Simulation summary

With LDA, we obtain for Ca-doped, O-deficient tetragonal Hf₀.₇₅Zr₀.₂₅O₂ (P42/nmc) with Ca on 3.12% of cation sites and compensating vacancies on 1.56% of O sites (zero external stress, random alloy modelled by one Hf₂₃Zr₈CaO₆₃ SQS) (remark: the same calculation in r2SCAN+rVV10 missed its lab check; linear only in small fields; functionals disagree widely) an average low-frequency dielectric constant at constant strain of 47.4, a minimum principal static dielectric constant (clamped, constant strain) of 20.4, a middle principal static relative permittivity at fixed strain of 56.4 and a largest principal static dielectric constant at fixed strain of 65.3.
With PBEsol ΔSCF on r2SCAN+rVV10 geometries, we obtain for an N atom (bonded to 2 C and Si; one of 2 alike) of intact adsorbed SiH(NMe2)3 on dehydrated amorphous SiO₂ with strained, exposed Si sites and 1.4 free OH/nm² (areal coverage of 0.69 per square nanometer) (remark: not checked against measurements; one small patch, and a learned potential made the glass; the surface is metastable, as it has a lower form; at best metastable, as a reacted form is lower) a chemical shift ΔE_b of the N 1s core level relative to N with 2 C and one Si as bonded neighbours in an isolated HSi(NMe2)3 molecule of 0.91 eV.